We ran GGA-PBEsol on a Nb1 Ru5 Si4(101) slab (#123) (8.6-Å-thick slab) (remark: doubtful) and found that its electronic density of states near the Fermi level (within about 0.2 eV) is 0.559 states/eV per atom.

We ran HSE on a (0001) slab of Co (thickness ≈ 10 Å) and found that its electronic density of states near the Fermi level (within about 0.2 eV) is 0.284 states/eV per atom, its spin polarization P close to the Fermi level is -32.11 % and its highest spin magnetic moment among all atomic sites is 2.052 μB.